According to DFT-PBEsol, Y2CdSe4 [P3m1, No. 156] (1 GPa) has a volume of 32 Å³/atom.